Task: estimate the HSEsol result for Mg₂SO₄ [P2/c, No. 13].
Answer: computed band gap 1.32 eV

Q: What does r²SCAN give for RhInCu₂ [Pmm2, No. 25]?
A: The DOS within ~0.2 eV of E_F is 0.421 states/eV per atom, the G_H is 51.84 GPa, the modulus of elasticity (Hill average) is 138.9 GPa, the Poisson's ratio (Voigt–Reuss–Hill average) is 0.340, the polycrystalline longitudinal sound velocity is 4.644 km s⁻¹ and the S-wave velocity of the polycrystalline material is 2.288 km s⁻¹.

Q: What does SevenNet-l3i5 (machine-learned potential) give for KHgNO₃Cl₂ [P6₃/mmc, No. 194]?
A: The G_H is 3.57 GPa, the modulus of elasticity (Hill average) is 9.87 GPa, the elastic constant C11 is 22.65 GPa, the elastic constant C12 is 15.96 GPa, the elastic constant C13 is 11.44 GPa and the elastic constant C33 is 13.83 GPa.

Q: What does GGA-PBEsol give for K₂TlPO₄ [Imm2, No. 44] (-1.5% biaxial strain in the (001) plane)?
A: The E_strain is 2.295 meV atom⁻¹ and the average in-plane stress (σ_xx + σ_yy)/2 (tensile > 0) is -1.229 GPa.

Task: estimate the r2SCAN+D3(BJ) result for CCl₂F₂ [Fdd2, No. 43] (at 3 GPa).
Answer: average volume per atom 16.0 Å³/atom

Task: estimate the r²SCAN result for MgAl₂SnO₆ [P3̄m1, No. 164] (at 6 GPa).
Answer: median optical transition energy E_med 11.22 eV

Q: What does HSE give for Ga5AlB2N8 [P3m1] (at 6 GPa)?
A: The computed smallest direct gap is 4.154 eV and the harmonic mean of the directional hole effective masses is 0.669 mₑ.

Q: What does GGA-PBEsol give for Nb₂FeIr₂CoAl₂ [P4̄m2, No. 115]?
A: The formation energy per atom is -0.52 eV atom⁻¹.

Task: estimate the r²SCAN result for Zr₂W₃TiC₆ [P4mm, No. 99] (on the lattice of Ta2W3TiC6).
Answer: mean nearest-neighbour distance 2.154 angstrom and mean distance between the zirconium site and the 6 closest atoms 2.213 angstrom

Task: estimate the HSE result for Sr2CoZnO2S2 [P3m1] (on the lattice of Sr2CoZnO2Se2).
Answer: mean nearest-neighbour distance 2.179 angstrom and mean distance between the sulfur site and the 3 closest atoms 2.472 angstrom

Task: estimate the GGA-PBEsol result for La₂Sc₃LuO₉ [P3m1, No. 156] (on the lattice of La2Y3LuO9).
Answer: computed smallest direct gap 3.152 eV

Task: estimate the optB88-vdW result for AuBiO₂ [P6₃/mmc, No. 194].
Answer: average volume per atom 19.2 Å³/atom